Simulation summary

1. CaFeO2 in I41/amd, no. 141: r2SCAN+U ΔHf -2.36 eV atom⁻¹
2. Co8Sn in I4/mmm: PBEsol ΔHf 0.03 eV atom⁻¹
3. GeTaS4 in C2/m, no. 12: r2SCAN+rVV10 ΔHf -0.70 eV atom⁻¹
4. Ba2V5Sb5 in I4/m, no. 87: r2SCAN ΔHf -0.45 eV atom⁻¹
5. Bi2InTe3 in P2/m: r2SCAN+rVV10 ΔHf -0.27 eV atom⁻¹
6. ErH2(BH4) in P-1, no. 2: r2SCAN+rVV10 ΔHf -0.42 eV atom⁻¹
7. Fe2HfSe4 in P2/m, no. 10: r2SCAN+rVV10 ΔHf -0.79 eV atom⁻¹
8. LaPaB8 in P42/mnm, no. 136: PBEsol ΔHf -0.59 eV atom⁻¹
9. LiNi5CoO8 in Immm, no. 71: r2SCAN+U ΔHf -1.24 eV atom⁻¹
10. ZnGa2Al2As4S in R3m: HSE06 ΔHf -0.61 eV atom⁻¹
11. Y2ZnSe4 in Fd-3m: r2SCAN+rVV10 ΔHf -1.75 eV atom⁻¹
12. LaMg2GaO5 in P1, no. 1: r2SCAN ΔHf -2.88 eV atom⁻¹
13. Rh3CuAl4 in P4/mmm: r2SCAN ΔHf -0.94 eV atom⁻¹
14. Cu2VO3 in P-1, no. 2: r2SCAN+U ΔHf -1.48 eV atom⁻¹
15. Ga3WN5 in P21, no. 4: r2SCAN ΔHf -0.49 eV atom⁻¹
16. FeIn2Se4 in I-42m, no. 121: r2SCAN+rVV10 ΔHf -0.58 eV atom⁻¹
17. Nb7WMn4Ge2 in Pmm2, no. 25: r2SCAN ΔHf -0.19 eV atom⁻¹
18. ZrCo4Rh5 in P4/m, no. 83: r2SCAN ΔHf -0.19 eV atom⁻¹
19. Fe4CoNi3 in Im-3m, no. 229: r2SCAN ΔHf -0.02 eV atom⁻¹
20. La2Ag2MgSe5 in C2/m, no. 12: r2SCAN+rVV10 ΔHf -1.50 eV atom⁻¹
21. Bi2CrS4 in P3: r2SCAN+rVV10 ΔHf -0.58 eV atom⁻¹
22. Zn4FeScO7 in P63/mmc, no. 194: r2SCAN+U ΔHf -2.11 eV atom⁻¹
23. RhSbSe3 in Pnma: vdW-DF3-opt2 ΔHf -0.36 eV atom⁻¹
24. NiS2 in P-3m1, no. 164: r2SCAN+rVV10 ΔHf -0.35 eV atom⁻¹ [experimental value: NiS2 (Pa-3): formation enthalpy = -34 kcal/mol, or -0.491 eV/atom (298 K)]
25. Re4OsC in R-3m, no. 166: r2SCAN ΔHf 0.22 eV atom⁻¹
26. Zr3MnCuAs4 in P63mc: r2SCAN ΔHf -0.92 eV atom⁻¹
27. Ta3BC2 in Pmmn, no. 59: r2SCAN ΔHf -0.74 eV atom⁻¹
28. CaFe8In4V2O24 in P-3m1, no. 164: r2SCANh ΔHf -2.04 eV atom⁻¹
29. Zr2Te3F2 in P-6m2, no. 187: r2SCAN+rVV10 ΔHf -1.93 eV atom⁻¹
30. RbKZrCl3F3 in P-3, no. 147: r2SCAN ΔHf -2.97 eV atom⁻¹
31. Zn3Mo2N4 in P3m1, no. 156: r2SCAN ΔHf -0.37 eV atom⁻¹
32. CsMn4AsS3 in Cmcm, no. 63: HSE06 ΔHf -1.05 eV atom⁻¹